Computed values

* orthorhombic B₂NP (No. 26): r2SCAN+D3(BJ) hole mass (harmonic mean over directions) 0.297 m_e